Computed values

Task: estimate the r2SCAN result for Ir5In2B4 (Cm).
Answer: electrons per atom (filled shells, B 2p) 2.4 and band centre from the Fermi level (filled shells, B 2p) -5.61 eV

Task: estimate the r2SCAN result for PtCuSi (F-43m).
Answer: absorption of a small sphere in water (400 to 700 nm) 37 μm²/μm³ and absorption of a small sphere in water (700 to 1350 nm) 1.0 μm²/μm³

Task: estimate the r2SCAN result for ZrTiAu₄ (P4/mmm).
Answer: log moment slope with log volume 1.74 and hydrostatic bulk modulus 157 GPa

Task: estimate the r2SCAN result for Ti2Rh9Cu (P4/mmm) (remark: metallic, and in good metals electrons carry most of the heat).
Answer: bulk over shear modulus 2.01, longitudinal sound speed 6.15 km/s, transverse sound speed 3.36 km/s, mean sound speed 3.75 km/s, Debye temperature 466 K and minimum lattice thermal conductivity 1.2 W/(m K)